## BaYCoMnO5 [Cm]
r²SCAN+U results
spin polarisation of current: 8 %

## tetragonal La3ScMg4 [#123]
r²SCAN results
width of hyperbolic range: 0.00 eV
mean interband ε2 from 800 to 2500 nm: 39

## Sc2HfPd [P4/mmm]
r²SCAN results
shear modulus: 39.4 GPa
Young's modulus: 104 GPa
Poisson ratio: 0.31
density: 7.62 g/cm³
hydrostatic bulk modulus: 91.1 GPa
universal anisotropy index: 0.44

## ScAsO4 [Cmcm]
r²SCAN results
bulk over shear modulus: 1.66
longitudinal sound speed: 6.27 km/s
transverse sound speed: 3.62 km/s
mean sound speed: 4.02 km/s
Debye temperature: 513 K
minimum lattice thermal conductivity: 1.4 W/(m K)